r2SCAN run on Gd3As2Bi [P-3m1] (remark: without LO-TO splitting) finished: highest optical phonon frequency at Γ = 184 cm-1
PET-OMAD-S (machine-learned potential) run on Hg6STe5 [C222] (remark: without LO-TO splitting) finished: highest optical phonon frequency at Γ = 227 cm-1
PBEsol run on Hg1 Lu1 O1 S1 [Cmme] (remark: without LO-TO splitting) finished: highest optical phonon frequency at Γ = 522 cm-1
HSE06+D3(BJ) run on As1 Hg2 I2 [P-1], on the lattice of Hg2SbI2 (remark: without LO-TO splitting) finished: highest optical phonon frequency at Γ = 252 cm-1